Calculated properties

electron-impact cracking of Mo(C6H6)2 gas to Mo(C6H6)⁺ + C6H6 + 2e⁻
functional: ωB97M-V//ωB97X-D3(BJ)
remark: not checked against measurements
Eth (thermochemical, 0 K): 9.22 eV

SiHFCl⁺ formation from gas-phase SiHFCl2 (e⁻ + SiHFCl2 → SiHFCl⁺ + Cl + 2e⁻)
functional: r2SCAN-D4//ωB97X-D3(BJ)
remark: not checked against measurements
Eth (thermochemical, 0 K): 12.94 eV